Relaxed structures from a DFT study of interstitial Pt at the Frank partial of interstitial type in Si (Fd-3m)

They can include metastable forms and reference structures, such as a clean host or a free molecule. Learned potentials proposed many of the starting structures, and made any amorphous part.

The defect in the dipole's cell (PtSi624), relaxed in r2SCAN:
625
Lattice="20.0514 -20.3168 -0.0005 20.2121 20.3168 -0.0013 0 0 15.3992" pbc="T T T"
Si 25.356 -12.395 0.018
Si 18.641 -9.766 0.017
Si 14.126 -9.147 0.002
Si 20.887 -9.024 0.037
Si 14.137 -6.76 0.04
Si 27.957 3.153 0.018
Si 25.561 6.809 0.032
Si 18.798 9.022 0.035
Si 25.576 9.198 -0.001
Si 21.045 9.775 0.013
Si 14.339 12.395 0.022
Si 25.371 -10.053 0.055
Si 27.656 -9.525 0.098
Si 27.655 -7.143 0.113
Si 20.906 -6.677 0.076
Si 29.928 -6.586 0.137
Si 23.181 -6.004 0.095
Si 16.37 -5.893 0.065
Si 23.212 -3.639 0.132
Si 16.382 -3.515 0.115
Si 11.798 -2.809 0.118
Si 18.659 -2.737 0.124
Si 21.036 2.751 0.12
Si 23.312 3.538 0.104
Si 16.451 3.604 0.135
Si 23.33 5.92 0.056
Si 16.495 5.98 0.095
Si 9.776 6.56 0.129
Si 18.774 6.67 0.073
Si 12.042 7.138 0.116
Si 12.04 9.518 0.1
Si 14.323 10.052 0.057
Si 29.951 -4.199 0.187
Si 25.49 -2.961 0.163
Si 18.708 -0.365 0.187
Si 20.983 0.378 0.184
Si 14.164 2.894 0.164
Si 9.756 4.164 0.174
Si 25.448 -0.571 0.273
Si 14.172 0.473 0.276
Si 11.912 -0.293 0.424
Si 27.741 -0.117 0.508
Si 8.299 -1.334 1.473
Si 31.4 1.35 1.528
Si 6.012 -1.132 1.598
Si 33.686 1.147 1.637
Si 33.787 -1.115 1.71
Si 5.95 1.129 1.655
Si 3.84 1.958 1.741
Si 37.802 1.98 1.74
Si 22.088 18.355 1.735
Si 19.739 -19.145 1.755
Si 17.558 -15.995 1.839
Si 6.384 -4.76 1.84
Si 8.502 -3.629 1.839
Si 35.886 -1.951 1.768
Si 31.185 3.665 1.823
Si 33.308 4.785 1.841
Si 22.128 16.014 1.835
Si 19.941 19.161 1.756
Si 24.117 -16.06 1.87
Si 19.753 -15.205 1.856
Si 26.441 -13.253 1.943
Si 13.084 -13.202 1.868
Si 19.751 -12.874 1.897
Si 15.266 -12.229 1.89
Si 21.986 -12.148 1.919
Si 15.272 -9.871 1.925
Si 10.809 -9.564 1.891
Si 17.5 -9.019 1.946
Si 10.854 -7.187 1.887
Si 33.337 -4.745 1.908
Si 35.63 -4.249 1.876
Si 6.361 4.74 1.897
Si 28.843 7.234 1.887
Si 22.194 9.036 1.94
Si 28.883 9.609 1.891
Si 24.419 9.902 1.92
Si 17.705 12.155 1.918
Si 24.428 12.258 1.884
Si 19.938 12.887 1.895
Si 26.612 13.232 1.863
Si 19.936 15.218 1.855
Si 28.74 -10.443 2.028
Si 22.006 -9.813 1.959
Si 24.283 -9.19 1.984
Si 31.008 -7.511 2.047
Si 24.303 -6.829 2.018
Si 17.515 -6.657 1.986
Si 26.586 -6.216 2.045
Si 12.976 -6.027 1.969
Si 19.777 -5.885 2.005
Si 12.965 -3.591 2.033
Si 19.808 -3.521 2.046
Si 15.226 -2.735 2.047
Si 24.484 2.739 2.019
Si 19.883 3.53 2.041
Si 26.747 3.605 2.005
Si 19.917 5.895 2
Si 26.725 6.051 1.955
Si 13.108 6.205 2.044
Si 22.179 6.673 1.978
Si 15.388 6.826 2.017
Si 8.693 7.495 2.039
Si 15.41 9.189 1.983
Si 17.684 9.82 1.957
Si 10.958 10.431 2.032
Si 13.258 13.248 1.951
Si 26.62 -3.813 2.084
Si 22.096 -2.796 2.061
Si 22.12 -0.415 2.117
Si 17.568 0.422 2.119
Si 17.595 2.798 2.062
Si 10.791 3.157 2.133
Si 13.069 3.799 2.079
Si 28.906 -3.19 2.155
Si 15.302 -0.34 2.173
Si 24.389 0.339 2.168
Si 10.874 0.721 2.423
Si 28.845 -0.773 2.536
Si 8.823 -0.064 3.335
Si 30.885 0.077 3.39
Si 5.034 -1.921 3.545
Si 32.553 -1.593 3.606
Si 7.149 1.599 3.576
Si 34.66 1.943 3.576
Si 20.752 -18.342 3.685
Si 2.88 -1.153 3.65
Si 36.866 -1.141 3.69
Si 2.839 1.159 3.666
Si 36.813 1.172 3.664
Si 18.947 18.355 3.695
Si 20.83 -16 3.777
Si 23.046 -15.263 3.798
Si 16.468 -15.225 3.771
Si 23.077 -12.95 3.841
Si 16.433 -12.904 3.81
Si 18.644 -12.098 3.827
Si 11.955 -10.228 3.815
Si 9.705 -6.533 3.802
Si 5.18 -4.209 3.755
Si 9.725 -4.144 3.787
Si 32.25 -3.88 3.826
Si 7.444 3.883 3.819
Si 29.972 4.17 3.781
Si 34.511 4.235 3.759
Si 29.99 6.563 3.798
Si 32.124 7.725 3.795
Si 25.579 9.19 3.843
Si 27.737 10.263 3.815
Si 21.05 12.115 3.822
Si 27.782 12.625 3.794
Si 23.26 12.93 3.803
Si 16.617 12.957 3.843
Si 16.646 15.27 3.803
Si 23.224 15.25 3.764
Si 18.861 16.013 3.778
Si 25.356 -12.395 3.869
Si 25.372 -10.053 3.906
Si 18.648 -9.758 3.867
Si 14.115 -9.162 3.852
Si 20.896 -9.011 3.887
Si 14.132 -6.771 3.891
Si 20.92 -6.66 3.926
Si 23.199 -5.974 3.945
Si 16.366 -5.899 3.915
Si 23.328 3.527 3.945
Si 23.334 5.911 3.902
Si 16.495 5.979 3.944
Si 18.773 6.671 3.92
Si 25.566 6.796 3.875
Si 18.798 9.022 3.884
Si 21.045 9.775 3.861
Si 14.323 10.051 3.908
Si 14.34 12.393 3.875
Si 27.657 -9.527 3.951
Si 27.655 -7.146 3.968
Si 29.923 -6.577 3.987
Si 29.941 -4.187 4.04
Si 23.241 -3.598 3.985
Si 16.378 -3.519 3.965
Si 25.528 -2.892 4.014
Si 11.797 -2.809 3.968
Si 18.656 -2.74 3.974
Si 18.706 -0.367 4.035
Si 20.982 0.376 4.033
Si 21.043 2.749 3.964
Si 27.905 2.822 3.954
Si 14.164 2.893 4.012
Si 16.45 3.604 3.983
Si 9.756 4.164 4.024
Si 9.776 6.56 3.979
Si 12.042 7.137 3.967
Si 12.04 9.517 3.953
Si 25.521 -0.468 4.126
Si 14.17 0.472 4.123
Si 11.91 -0.294 4.272
Si 27.78 0.304 4.321
Si 8.3 -1.333 5.322
Si 6.013 -1.131 5.447
Si 31.391 1.35 5.372
Si 33.743 -1.115 5.536
Si 5.948 1.129 5.506
Si 33.679 1.147 5.476
Si 19.747 -19.144 5.611
Si 35.852 -1.947 5.606
Si 3.837 1.958 5.593
Si 37.813 1.982 5.599
Si 22.094 18.356 5.589
Si 19.949 19.163 5.614
Si 24.117 -16.06 5.72
Si 17.562 -15.993 5.69
Si 19.756 -15.202 5.707
Si 13.081 -13.205 5.717
Si 19.755 -12.871 5.748
Si 15.264 -12.23 5.738
Si 10.807 -9.57 5.738
Si 10.853 -7.191 5.735
Si 6.383 -4.759 5.689
Si 35.627 -4.248 5.724
Si 8.502 -3.629 5.688
Si 31.189 3.653 5.688
Si 6.361 4.74 5.747
Si 33.308 4.785 5.692
Si 28.84 7.217 5.732
Si 28.885 9.597 5.735
Si 24.428 12.257 5.73
Si 19.939 12.886 5.745
Si 26.61 13.233 5.713
Si 19.937 15.217 5.705
Si 22.129 16.016 5.683
Si 26.441 -13.253 5.793
Si 21.989 -12.144 5.769
Si 15.272 -9.873 5.774
Si 22.01 -9.809 5.809
Si 24.285 -9.184 5.832
Si 17.5 -9.018 5.795
Si 17.516 -6.657 5.835
Si 12.975 -6.03 5.818
Si 33.332 -4.735 5.754
Si 19.915 5.894 5.846
Si 26.718 6.053 5.804
Si 22.178 6.671 5.822
Si 22.194 9.034 5.786
Si 15.411 9.187 5.833
Si 17.685 9.818 5.807
Si 24.419 9.9 5.762
Si 17.707 12.153 5.769
Si 13.254 13.255 5.798
Si 28.741 -10.445 5.878
Si 31.004 -7.503 5.895
Si 24.307 -6.82 5.867
Si 26.588 -6.204 5.893
Si 19.778 -5.883 5.853
Si 26.624 -3.795 5.93
Si 12.964 -3.593 5.882
Si 19.809 -3.519 5.894
Si 22.097 -2.789 5.911
Si 15.223 -2.737 5.896
Si 24.469 2.749 5.886
Si 17.594 2.798 5.908
Si 19.884 3.531 5.884
Si 26.729 3.611 5.867
Si 13.07 3.797 5.928
Si 13.109 6.202 5.893
Si 15.388 6.824 5.867
Si 8.694 7.494 5.889
Si 10.957 10.436 5.881
Si 28.903 -3.153 5.991
Si 22.119 -0.412 5.966
Si 15.296 -0.341 6.02
Si 17.56 0.422 5.963
Si 24.387 0.351 6.016
Si 10.791 3.156 5.983
Si 28.814 -0.711 6.313
Si 10.876 0.72 6.273
Si 8.825 -0.064 7.184
Si 30.861 0.077 7.232
Si 5.04 -1.919 7.396
Si 7.15 1.598 7.424
Si 34.647 1.938 7.424
Si 20.753 -18.34 7.542
Si 32.539 -1.587 7.453
Si 2.886 -1.153 7.503
Si 36.843 -1.143 7.53
Si 2.84 1.158 7.52
Si 36.803 1.171 7.512
Si 18.93 18.356 7.539
Si 20.832 -15.999 7.627
Si 23.048 -15.262 7.647
Si 16.467 -15.227 7.62
Si 9.705 -6.535 7.649
Si 5.179 -4.207 7.604
Si 9.726 -4.145 7.635
Si 29.965 4.171 7.634
Si 34.511 4.231 7.608
Si 29.987 6.563 7.649
Si 32.122 7.724 7.644
Si 27.782 12.622 7.64
Si 23.258 12.934 7.648
Si 16.647 15.271 7.65
Si 23.223 15.252 7.612
Si 18.861 16.013 7.626
Si 16.431 -12.905 7.658
Si 23.078 -12.949 7.69
Si 25.357 -12.393 7.718
Si 18.643 -12.099 7.676
Si 11.954 -10.229 7.665
Si 18.648 -9.758 7.716
Si 14.114 -9.163 7.701
Si 20.896 -9.011 7.736
Si 14.131 -6.771 7.74
Si 32.249 -3.875 7.676
Si 7.444 3.882 7.668
Si 25.555 6.806 7.716
Si 18.798 9.02 7.733
Si 25.574 9.197 7.688
Si 21.044 9.773 7.709
Si 27.738 10.258 7.658
Si 21.05 12.114 7.671
Si 14.339 12.396 7.721
Si 16.617 12.957 7.691
Si 25.373 -10.05 7.755
Si 27.657 -9.523 7.799
Si 27.654 -7.141 7.814
Si 20.919 -6.66 7.775
Si 29.918 -6.56 7.83
Si 23.198 -5.972 7.795
Si 16.365 -5.899 7.764
Si 23.239 -3.596 7.833
Si 16.377 -3.52 7.813
Si 11.797 -2.81 7.817
Si 18.654 -2.74 7.822
Si 21.029 2.752 7.815
Si 27.892 2.832 7.81
Si 23.306 3.538 7.799
Si 16.451 3.603 7.832
Si 23.324 5.919 7.752
Si 16.495 5.978 7.794
Si 9.777 6.558 7.828
Si 18.773 6.669 7.77
Si 12.043 7.134 7.814
Si 12.042 9.512 7.797
Si 14.324 10.052 7.756
Si 29.935 -4.159 7.88
Si 25.525 -2.886 7.86
Si 18.693 -0.367 7.879
Si 20.96 0.379 7.871
Si 14.165 2.893 7.862
Si 9.757 4.163 7.874
Si 25.511 -0.463 7.972
Si 14.172 0.472 7.975
Si 11.912 -0.294 8.123
Si 27.772 0.304 8.157
Si 8.303 -1.333 9.172
Si 31.376 1.344 9.226
Si 6.016 -1.132 9.299
Si 33.665 1.147 9.327
Si 33.729 -1.116 9.387
Si 5.952 1.129 9.356
Si 3.842 1.958 9.443
Si 22.091 18.354 9.434
Si 19.734 -19.145 9.462
Si 17.562 -15.995 9.538
Si 6.384 -4.757 9.536
Si 8.503 -3.628 9.537
Si 35.841 -1.946 9.454
Si 37.796 1.98 9.452
Si 31.191 3.653 9.534
Si 33.309 4.785 9.54
Si 22.129 16.013 9.534
Si 19.945 19.161 9.455
Si 24.117 -16.06 9.57
Si 19.756 -15.203 9.555
Si 26.441 -13.254 9.642
Si 13.082 -13.205 9.564
Si 19.753 -12.872 9.597
Si 15.264 -12.23 9.586
Si 21.987 -12.145 9.618
Si 15.271 -9.873 9.623
Si 10.808 -9.567 9.587
Si 17.499 -9.019 9.644
Si 10.854 -7.189 9.584
Si 33.337 -4.737 9.599
Si 35.629 -4.248 9.571
Si 6.361 4.739 9.597
Si 26.706 6.081 9.645
Si 28.839 7.225 9.581
Si 22.191 9.038 9.637
Si 28.884 9.603 9.583
Si 24.411 9.916 9.603
Si 17.707 12.154 9.618
Si 24.424 12.267 9.574
Si 19.94 12.885 9.594
Si 26.61 13.236 9.558
Si 13.255 13.253 9.645
Si 19.937 15.217 9.554
Si 28.74 -10.446 9.726
Si 22.008 -9.81 9.658
Si 24.284 -9.185 9.681
Si 31.007 -7.517 9.726
Si 24.304 -6.822 9.716
Si 17.515 -6.657 9.684
Si 26.585 -6.207 9.741
Si 12.975 -6.029 9.667
Si 19.776 -5.884 9.702
Si 12.964 -3.592 9.732
Si 19.805 -3.521 9.743
Si 15.225 -2.736 9.746
Si 24.451 2.757 9.733
Si 19.879 3.531 9.739
Si 26.701 3.65 9.694
Si 19.913 5.895 9.698
Si 13.109 6.204 9.743
Si 22.174 6.674 9.675
Si 15.389 6.824 9.716
Si 8.693 7.493 9.738
Si 15.412 9.187 9.682
Si 17.686 9.818 9.657
Si 10.958 10.427 9.722
Si 26.619 -3.799 9.774
Si 28.895 -3.151 9.84
Si 22.09 -2.79 9.758
Si 22.084 -0.412 9.799
Si 17.566 0.422 9.818
Si 24.33 0.358 9.833
Si 17.593 2.798 9.76
Si 10.792 3.157 9.833
Si 13.071 3.798 9.778
Si 15.3 -0.341 9.873
Si 10.877 0.72 10.123
Si 28.808 -0.699 10.171
Si 8.827 -0.065 11.035
Si 30.845 0.079 11.101
Si 5.037 -1.922 11.245
Si 32.522 -1.59 11.305
Si 7.153 1.599 11.275
Si 34.618 1.935 11.286
Si 20.755 -18.342 11.386
Si 2.883 -1.155 11.35
Si 36.851 -1.142 11.37
Si 2.841 1.157 11.366
Si 36.782 1.171 11.367
Si 18.936 18.356 11.383
Si 20.83 -16.001 11.477
Si 23.046 -15.264 11.497
Si 16.469 -15.228 11.467
Si 23.075 -12.952 11.54
Si 16.431 -12.906 11.507
Si 18.643 -12.1 11.525
Si 11.956 -10.222 11.513
Si 9.706 -6.529 11.497
Si 5.181 -4.211 11.454
Si 9.726 -4.142 11.484
Si 32.257 -3.883 11.522
Si 7.445 3.883 11.519
Si 29.978 4.189 11.477
Si 34.514 4.232 11.455
Si 29.995 6.578 11.496
Si 32.128 7.732 11.491
Si 25.565 9.226 11.528
Si 27.736 10.273 11.503
Si 21.05 12.115 11.523
Si 27.782 12.632 11.487
Si 23.261 12.928 11.503
Si 16.617 12.958 11.541
Si 23.225 15.248 11.464
Si 16.645 15.273 11.5
Si 18.86 16.013 11.475
Si 25.355 -12.398 11.567
Si 25.369 -10.056 11.603
Si 18.646 -9.76 11.565
Si 27.654 -9.531 11.647
Si 14.117 -9.16 11.55
Si 20.894 -9.013 11.585
Si 14.132 -6.769 11.589
Si 20.916 -6.663 11.624
Si 23.194 -5.977 11.643
Si 16.366 -5.898 11.613
Si 27.879 2.911 11.631
Si 23.324 5.924 11.605
Si 16.495 5.979 11.645
Si 18.774 6.67 11.622
Si 25.54 6.849 11.551
Si 18.798 9.021 11.584
Si 12.04 9.518 11.648
Si 21.045 9.775 11.561
Si 14.324 10.051 11.605
Si 14.34 12.394 11.569
Si 27.65 -7.152 11.66
Si 29.923 -6.603 11.661
Si 29.954 -4.225 11.681
Si 23.232 -3.602 11.68
Si 16.378 -3.518 11.664
Si 25.514 -2.892 11.698
Si 11.798 -2.808 11.667
Si 18.656 -2.739 11.673
Si 18.704 -0.366 11.737
Si 20.977 0.378 11.735
Si 21.031 2.752 11.668
Si 14.165 2.894 11.713
Si 23.307 3.538 11.658
Si 16.451 3.604 11.684
Si 9.757 4.164 11.724
Si 9.777 6.559 11.678
Si 12.042 7.138 11.665
Si 25.427 -0.467 11.77
Si 14.173 0.473 11.826
Si 27.617 0.382 11.873
Si 11.913 -0.293 11.973
Si 8.3 -1.335 13.022
Si 6.013 -1.132 13.148
Si 31.28 1.322 13.121
Si 33.744 -1.111 13.22
Si 5.951 1.129 13.205
Si 33.603 1.153 13.182
Si 19.741 -19.146 13.306
Si 35.853 -1.941 13.293
Si 3.841 1.958 13.291
Si 37.804 1.978 13.293
Si 22.09 18.353 13.284
Si 19.944 19.161 13.305
Si 24.117 -16.06 13.419
Si 17.558 -15.997 13.389
Si 19.753 -15.205 13.406
Si 13.084 -13.202 13.412
Si 19.75 -12.875 13.447
Si 15.266 -12.229 13.435
Si 10.812 -9.556 13.435
Si 10.854 -7.181 13.433
Si 6.384 -4.76 13.389
Si 35.625 -4.242 13.421
Si 8.503 -3.63 13.388
Si 31.19 3.658 13.388
Si 6.361 4.739 13.447
Si 33.311 4.785 13.384
Si 28.848 7.257 13.424
Si 28.885 9.625 13.427
Si 24.428 12.258 13.433
Si 19.939 12.886 13.445
Si 26.612 13.232 13.412
Si 19.936 15.218 13.404
Si 22.129 16.013 13.384
Si 26.441 -13.253 13.492
Si 21.985 -12.149 13.467
Si 15.273 -9.871 13.472
Si 22.004 -9.815 13.508
Si 24.28 -9.193 13.53
Si 17.5 -9.018 13.493
Si 17.515 -6.656 13.534
Si 12.977 -6.024 13.517
Si 33.335 -4.743 13.451
Si 26.686 3.751 13.522
Si 19.915 5.895 13.55
Si 26.698 6.155 13.47
Si 22.176 6.676 13.529
Si 22.193 9.038 13.49
Si 15.411 9.188 13.532
Si 17.685 9.819 13.507
Si 24.419 9.902 13.467
Si 17.706 12.154 13.468
Si 13.256 13.249 13.493
Si 28.74 -10.445 13.577
Si 31.006 -7.508 13.586
Si 24.298 -6.833 13.564
Si 26.579 -6.218 13.585
Si 19.777 -5.884 13.552
Si 26.608 -3.812 13.615
Si 12.965 -3.59 13.582
Si 19.808 -3.519 13.593
Si 28.924 -3.303 13.64
Si 22.096 -2.791 13.611
Si 15.226 -2.734 13.596
Si 17.594 2.799 13.612
Si 24.472 2.765 13.589
Si 19.882 3.531 13.591
Si 13.07 3.799 13.629
Si 13.109 6.205 13.593
Si 15.388 6.825 13.567
Si 8.694 7.494 13.588
Si 10.957 10.433 13.577
Si 22.124 -0.408 13.668
Si 15.302 -0.34 13.723
Si 17.567 0.422 13.669
Si 24.393 0.353 13.716
Si 10.791 3.157 13.683
Si 10.876 0.72 13.973
Pt 28.192 1.25 14.002
Si 28.996 -1.013 14.221
Si 8.825 -0.065 14.885
Si 30.941 -0.005 15.012
Si 5.036 -1.922 15.095
Si 7.151 1.598 15.125
Si 34.631 1.933 15.111
Si 20.754 -18.342 15.234
Si 32.635 -1.622 15.178
Si 2.881 -1.155 15.199
Si 36.846 -1.143 15.223
Si 2.841 1.157 15.215
Si 36.792 1.17 15.204
Si 18.932 18.357 15.234
Si 20.829 -16 15.326
Si 23.046 -15.263 15.347
Si 16.462 -15.231 15.319
Si 5.18 -4.21 15.305
Si 9.726 -4.144 15.336
Si 34.506 4.227 15.305
Si 30.028 4.327 15.318
Si 30.03 6.67 15.347
Si 32.157 7.773 15.342
Si 27.783 12.625 15.342
Si 23.224 15.249 15.315
Si 16.644 15.274 15.349
Si 18.86 16.014 15.325
Si 23.076 -12.95 15.39
Si 16.426 -12.91 15.358
Si 18.638 -12.105 15.375
Si 11.969 -10.194 15.364
Si 9.706 -6.533 15.35
Si 32.261 -3.894 15.379
Si 7.444 3.882 15.368
Si 27.739 10.262 15.362
Si 21.05 12.115 15.373
Si 23.261 12.929 15.354
Si 16.616 12.959 15.39
